First-principles data

Crystal, Space group, Theory, Remark, Result
tetragonal AgInSe2 (110) on top of cubic BaSnO3 (110), -, r2SCAN+rVV10 with HSE06 band edges, -, valence-band edge of the film above that of the substrate 2.32 eV; conduction-band edge of the film above that of the substrate 0.613 eV
orthorhombic Ag2BaSnS4 (010) on top of hexagonal BaAgP (0001), -, r2SCAN+rVV10 with HSE06 band edges, -, valence-band edge of the film above that of the substrate -1.24 eV; conduction-band edge of the film above that of the substrate -0.650 eV
aragonite-type NdBO3 (101) on top of cubic SrO (100), -, r2SCAN+rVV10 with HSE06 band edges, 4f levels left out, valence-band edge of the film above that of the substrate -0.513 eV; conduction-band edge of the film above that of the substrate 1.14 eV
M'-GdTaO4 (11-1) on top of cubic K2SnCl6 (100), -, r2SCAN+rVV10 with HSE06 band edges, 4f levels left out, valence-band edge of the film above that of the substrate 0.165 eV; conduction-band edge of the film above that of the substrate 2.07 eV
Fm-3m CaF2(111) on I41/a SrAu2O4(110), -, r2SCAN+rVV10 with HSE06 band edges, -, valence-band edge of the film above that of the substrate -3.20 eV; conduction-band edge of the film above that of the substrate 3.16 eV
cubic Si (100) on top of α-B6O (10-11), -, r2SCAN+rVV10 with HSE06 band edges, -, valence-band edge of the film above that of the substrate 0.574 eV; conduction-band edge of the film above that of the substrate -1.11 eV
"orthorhombic VB (010)/fluorite CaF2 (110), coincidence cell 3", -, r2SCAN+rVV10 with HSE06 band edges, this method failed a lab check: a barrier's change between two metals on one substrate, Schottky barrier height for electrons 2.31 eV; Schottky barrier height for holes 7.19 eV
monolayer MoSSe (Se side down) on Mo(111), -, r2SCAN+rVV10 with HSE06 band edges, "this method failed a lab check: a barrier's change between two contacts, against spectra", Schottky barrier height for electrons 0.747 eV; Schottky barrier height for holes 1.20 eV
ZnIn2SnO6, R3, G0W0 with the Wannier-Mott model (from r2SCAN), with the binding by the Wannier-Mott model, calculated G0W0+BSE optical gap 3.19 eV; lowest direct excitonic transition energy from G₀W₀ and the Bethe–Salpeter equation 3.25 eV
Co-doped Cu, -, r2SCAN meta-GGA, -, concentration coefficient of the stacking fault energy (SFE) 5.64 mJ/m² per at.%; stacking-fault energy γSF of the unalloyed metal 51.1 mJ/m²; solute relaxation volume 0.419 Å³
P63/mmc MnSb(10-10) on R-3m Ca2AsI(10-14), -, r2SCAN+rVV10, -, shortest distance across the interface 2.72 Å; dipole potential step across the interface 1.34 eV
rhombohedral B6As (10-11) on top of cubic NbRuSb (110), -, r2SCAN+rVV10 with HSE06 band edges, -, valence-band edge of the film above that of the substrate -1.13 eV; conduction-band edge of the film above that of the substrate 1.27 eV
WSe2/SnSe van der Waals heterostructure, -, r2SCAN+rVV10, -, interlayer binding energy 20.0 meV/Å^2; interlayer spacing 3.40 Å; interlayer dipole step -0.0432 eV
"orthorhombic TiGe2 (010)/rhombohedral Bi (01-12) stack, coincidence cell 2", -, r2SCAN+rVV10, -, work of separation W_sep 0.881 J/m^2; shortest distance across the interface 2.78 Å; work function of the film minus that of the substrate 0.584 eV
PtSe2/GaS van der Waals heterostructure, -, r2SCAN+rVV10 with HSE06 band edges, this method failed a lab check: barrier for holes, valence-band edge of the bottom layer above that of the top layer -0.992 eV
TiN (110)–Co (0001) interface, -, r2SCAN+rVV10, -, work of separation W_sep 3.31 J/m^2; work of adhesion (limited to the metal's work of cohesion) 3.31 J/m^2; Young–Dupré contact angle 72.5 °; interfacial separation 1.93 Å
tetragonal TiGa3 (001)/cubic ZnS (100) stack, -, r2SCAN+rVV10, this method failed a lab check: work of separation, work of separation W_sep 1.76 J/m^2
rhombohedral ScCl3 (0001) on top of cubic GaSb (110), -, r2SCAN+rVV10 with HSE06 band edges, -, valence-band edge of the film above that of the substrate -4.26 eV; conduction-band edge of the film above that of the substrate 0.280 eV
cubic TlBr (110)/monoclinic LaNbO4 (010) stack, -, r2SCAN+rVV10, -, work of separation W_sep 0.451 J/m^2; shortest distance across the interface 2.62 Å; dipole potential step across the interface -0.104 eV
cubic ScF3 (110)/monoclinic Ga2O3 (100) stack, -, r2SCAN+rVV10, -, work of separation W_sep 0.663 J/m^2; shortest distance across the interface 1.91 Å; dipole potential step across the interface 2.39 eV
tetragonal Ti2N (111)/tetragonal AlInAs2 (112) [zincblende (110)], -, r2SCAN+rVV10 with HSE06 band edges, this method failed a lab check: a barrier's change between two metals on one substrate, Schottky barrier height for electrons 0.359 eV; Schottky barrier height for holes 1.04 eV
Sc4Pb2O, I4/mmm, r2SCAN meta-GGA, the crystal is unstable, energy liberated by reaction with solid Al 0.76 eV per Al atom
Ir(111) on LaPO4(001) (monazite structure), -, r2SCAN+rVV10, -, interfacial separation 2.02 Å
"C15 YRh2 (111)/hexagonal SrAgP (0001), coincidence cell 2", -, r2SCAN+rVV10 with HSE06 band edges, this method failed a lab check: a barrier's change between two metals on one substrate, Schottky barrier height for electrons 0.832 eV; Schottky barrier height for holes 0.111 eV
"trigonal AgScSe2 (10-10) on top of trigonal La2O3 (0001), coincidence cell 2", -, r2SCAN+rVV10 with HSE06 band edges, -, valence-band edge of the film above that of the substrate 2.24 eV; conduction-band edge of the film above that of the substrate -1.68 eV
MoSeS/WS2 van der Waals heterostructure, -, r2SCAN+rVV10 with HSE06 band edges, -, conduction-band edge of the top layer above that of the bottom layer -0.554 eV
Hg0.4375Cd0.125Mg0.4375S/Ge0.90625Si0.09375 grown on Ge(110), -, HSE06 + spin-orbit coupling, -, valence-band edge of the first layer above that of the second layer -1.60 eV; calculated bandgap of the first layer 2.00 eV; calculated bandgap of the second layer 0.749 eV
SnS on Cu2WS4, -, r2SCAN+rVV10 with HSE06 band edges, -, conduction-band edge of the top layer above that of the bottom layer 0.783 eV
BaSnS3, Pnma, "HSE06 with spin-orbit coupling where it matters, at 300 K", -, electron density-of-states effective mass (HSE06) 1.45 mₑ
"cubic BaO (100)/cubic Mg2Ge (111) stack, coincidence cell 2", -, r2SCAN+rVV10, -, work of separation W_sep 0.996 J/m^2; shortest distance across the interface 2.02 Å; dipole potential step across the interface -2.35 eV
hexagonal Si3N4 (10-10) on top of double perovskite Ca3WO6 (10-1), -, r2SCAN+rVV10 with HSE06 band edges, -, valence-band edge of the film above that of the substrate 1.91 eV; conduction-band edge of the film above that of the substrate 3.08 eV
P63/mcm Sc5Ge3(10-10) on Pa-3 CuS2(110), -, r2SCAN+rVV10, -, work of separation W_sep 4.26 J/m^2; shortest distance across the interface 2.42 Å; work function of the film minus that of the substrate -2.24 eV